Calculations on tetragonal Ag4TeS5 in #87 (external pressure of 7.5 GPa) with DFT-r2SCAN yield an a of 8.295 Å, a lattice constant c of 5.199 Å, a density ρ of 6.678 g/cc, a mean NN distance of 2.573 Å, a shortest Ag nearest-neighbour distance of 2.568 Å and a maximum first-shell bond length around silver of 2.686 Å. With DFT-r2SCAN, we obtain for tetragonal GaInCu2S4 in #121 an a of 5.426 Å, a lattice constant c of 10.78 Å, a density ρ of 4.603 g/cc and a mean NN distance of 2.324 Å. With DFT-r2SCAN, we obtain for triclinic Os2Sb2TeS in #2 (-2.4% uniaxial strain parallel to [010]) an a of 6.418 Å, a unit cell dimension b of 6.321 Å, a lattice constant c of 6.509 Å, a density ρ of 10.63 g/cc, a mean NN distance of 2.501 Å and a shortest Os nearest-neighbour distance of 2.360 Å. With DFT-PBEsol, we obtain for trigonal Bi2Zn2Ca in #164 an a of 4.537 Å, a lattice constant c of 7.491 Å, a density ρ of 7.322 g/cc and a mean NN distance of 2.861 Å.